Simulation summary

GGA-PBEsol predicts that LaYNb2O8 in P2 (+1.5% biaxial strain in the (100) plane) has a conduction-band effective mass of 1.86 m0.
GLLB-SC predicts that hafnium zirconate in Pc, no. 7 has a conduction-band effective mass of 2.25 m0.
GGA-PBE gives Mg2TiGeO6 in R3, no. 146 ((10-10) plane strained biaxially by -2.4%, remaining dimensions unchanged) a conduction-band effective mass of 1.47 m0.
DFT-LDA predicts that barium calcium tungsten oxide in I4/m, no. 87 (biaxially strained by -4.5% in the (110) plane) (remark: doubtful) has a conduction-band effective mass of 0.77 m0.
GGA-PBEsol predicts that Cd5S3Se2 in R3m (+1.5% uniaxial strain along [0001], other dimensions held) has a conduction-band effective mass of 0.08 m0.
GGA-PBEsol gives KRbY2Cd2As4 in Cm, no. 8 (remark: doubtful) a conduction-band effective mass of 0.33 m0.
GGA-PBEsol gives YIn3O6 in R3, no. 146 a conduction-band effective mass of 0.26 m0.
r2SCAN+D3(BJ) predicts that beta-Ge3N4 in P63/m (+1% biaxial strain in the (0001) plane) has a conduction-band effective mass of 0.22 m0.
GGA-PBE predicts that CaPbHf2O6 in P4/mmm, no. 123 (remark: doubtful) has a conduction-band effective mass of 0.71 m0.
GGA-PBE gives Sc5In2N7 in I4/mmm (-1% biaxial strain in the (110) plane) (remark: doubtful: the gap is so narrow that the bands may be inverted) a conduction-band effective mass of 0.25 m0.
r²SCAN predicts that Zr4TiO10 in Immm, no. 71 (remark: doubtful) has a conduction-band effective mass of 2.19 m0.
GGA-PBE gives GeSi5C6 in P3m1, no. 156 (constrained to the SnSi5C6 lattice) a conduction-band effective mass of 0.31 m0.
GGA-PBE gives Tl3BiSbCl9 in P3m1, no. 156 a conduction-band effective mass of 0.97 m0.
GGA-PBEsol gives NaNbO2S in P4/mmm, no. 123 (at p = 15 GPa) a conduction-band effective mass of 0.21 m0.
DFT-LDA gives Ca2AlTaO6 in I4/m, no. 87 a conduction-band effective mass of 1.24 m0.
rSCAN predicts that ScSi2TaO8 in I-4m2, no. 119 has a conduction-band effective mass of 1.83 m0.
GGA-PBEsol predicts that AlB3N4 in Pm (+3.6% shear strain between [100] and [010]) has a conduction-band effective mass of 0.62 m0.
GGA-PBEsol predicts that In5AlP6 in Cm, no. 8 has a conduction-band effective mass of 0.08 m0.
revTPSS predicts that WSeO6 in P4mm, no. 99 has a conduction-band effective mass of 0.82 m0.
SCAN gives lutetium vanadate in P2_1, no. 4 (constrained to the LuNbO4 lattice) a conduction-band effective mass of 2.27 m0.
GGA-PBE predicts that SnSiO4 in P-6m2 (on the lattice of GeSiO4) has a conduction-band effective mass of 0.64 m0.
r²SCAN gives K2NiF4-type Ca2SiO4 in I4/mmm (-1% biaxial strain in the (110) plane) a conduction-band effective mass of 0.62 m0.
PBE+D3(BJ) gives Au2SO4 in Fddd a conduction-band effective mass of 0.80 m0.
GGA-PBE predicts that Cd5HgZn2Se8 in P3m1, no. 156 ([0001] axis strained uniaxially by -2%) (remark: doubtful: the gap is so narrow that the bands may be inverted) has a conduction-band effective mass of 0.04 m0.